Computed values

formula, symmetry, system, method, remark, result
Pt₂Pd₃Si₄ (platinum palladium silicide), P3m1, at a pressure of 10 GPa, DFT-r2SCAN, -, a-axis lattice constant 3.502 angstrom; unit-cell parameter c 12.82 angstrom; mass per unit volume 10.02 g/cm3; average nearest-neighbour interatomic distance 2.362 angstrom; shortest Si–X distance (X in the first shell) 2.306 angstrom; longest center-to-vertex distance in the Si coordination polyhedron 2.570 angstrom
Cd₄SnSiO₈, P3m1, -, SevenNet-l3i5+D3(BJ) (machine-learned potential), -, C44 26.03 GPa; Voigt-Reuss-Hill Poisson ratio ν_VRH 0.405; polycrystalline longitudinal sound velocity 4.441 km/s; aggregate shear-wave velocity VS 1.772 km/s; Debye temperature derived from elastic moduli 245.9 K
Ca₂CdO₂I₂, C2/m, -, r2SCANh, -, calculated band gap Eg 3.87 eV
CeZnGe, P63/mmc, -, optB86b-vdW, -, density of states within about 0.2 eV of the Fermi energy 2.608 states/eV per atom; spin polarisation near the Fermi level 62.55 %; highest spin moment of any atom 0.687 μ_B
SrHgSn₂ intermetallic, Cmcm, -, DFT-r2SCAN, -, mass per unit volume 7.247 g/cm3; average nearest-neighbour interatomic distance 2.989 angstrom; a-axis lattice constant 4.664 angstrom; lattice parameter b 19.93 angstrom; unit-cell parameter c 5.181 angstrom; mean Hg-site bond distance (CN = 5) 2.922 angstrom
Ca₃CrN₃ (calcium chromium nitride), Cmcm, lattice parameters set to Ca₃TiN₃ values, DFT-HSE06, -, highest spin moment of any atom 0.972 μ_B
Mg₂NiO₃ (magnesium nickel oxide), P3̄m1, -, RPA@r2SCAN, doubtful: it includes the strain energy of another functional's geometry, formation energy from the elements -2.42 eV atom⁻¹
YGaPbSi (yttrium gallium lead silicide), P4/mmm, -, SevenNet-l3i5 (machine-learned potential), -, C44 11.59 GPa; Voigt-Reuss-Hill Poisson ratio ν_VRH 0.397; polycrystalline longitudinal sound velocity 3.283 km/s; aggregate shear-wave velocity VS 1.356 km/s; Debye temperature derived from elastic moduli 160.0 K